| crystal | symmetry | case | theory | result |
|---|---|---|---|---|
| LuMo(PO4)3 | R-3 | interstitial Ag | r2SCAN | relaxation volume Ω$_{rel}$ of an interstitial silver atom 7.4 Å³; ΔM$_{tot}$ of the cell on adding one Ag atom 1 Bohr magnetons |
| CsNi$_4$P$_3$ | P4/mmm | - | r2SCAN | E$_{form}$ -0.53 eV/atom |
| CdAlSbSe | R3m | - | DD-r²SCANH with spin-orbit coupling | offset of the lowest direct gap above the band gap computed with DD-r²SCANH 0.00 eV |
| Zr$_2$AlGeSi$_2$ | Amm2 | (015) slab | r2SCAN | specific surface energy 1.53 J m-2 |
| La$_2$TeO$_6$ (lanthanum orthotellurate) | P2$_1$2$_1$2$_1$ | - | r2SCAN | V/N 15.1 Å³/atom |
| Li2PdBr4 | Cmce | - | r²SCAN+rVV10 | calculated E$_g$ (direct) 1.30 eV |
| Sc$_4$W$_4$C$_7$ | R3m | (01$\bar{1}$2) slab | RPBE | RPBE-calculated hydrogen adsorption energy ΔE_H* -0.69 eV |
| CoIr | P-3m1 | - | r2SCAN | density ρ 16.31 g/cm3; ΔE vs. competing phases 64 meV per atom; cohesive energy E$_c$ 5.86 eV/atom; density of states at the Fermi level 1.03 per eV per atom |
| AlTi$_4$N$_4$ | P6$_3$/mmc | - | r2SCAN | incompressibility 248 GPa |
| SrPtO3 | R-3 | - | r2SCAN | E$_{form}$ -1.62 eV/atom |
| La$_2$HgTiO$_6$ | P2$_1$/c | - | the study of doping limits (r²SCAN, against HSE06's band edges) | p-type doping limit relative to the valence band maximum 1.47 eV; E$_{CBM}$ − E$_{pin}$ for n-type doping 1.92 eV |
| GdBi$_{17}$Te$_{17}$Se$_{18}$S | P1 | (010) slab | r²SCAN+rVV10 | specific surface energy 0.36 J m-2 |